| crystal | symmetry | system | theory | remark | result |
|---|---|---|---|---|---|
| cubic aluminum phosphide | - | substitutional magnesium impurity at the aluminum site (Mg_Al) | r2SCAN with HSE06 band edges | a further charge may be stable; this method missed its lab check | highest stable charge 0.00 e; lowest stable charge -1 e |
| m-zirconium dioxide | - | substitutional silicon impurity at the zirconium site (Si_Zr) | r2SCAN with HSE06 band edges | a further charge may be stable | highest stable charge 0.00 e; lowest stable charge -2 e |
| α-Al2O3 | R-3c | interstitial Cr | HSE06 | a lower state may be missing; the guest may have taken a host atom's site; a further charge may be stable; the carriers may be the host's own; a charge may not be stable; this method missed its lab check | highest stable charge 4 e |
| boron nitride (BN) | F4̄3m | substitutional hafnium impurity at the boron site (Hf_B) | r2SCAN with HSE06 band edges | a further charge may be stable; this method missed its lab check | highest stable charge 1 e; lowest stable charge 0.00 e |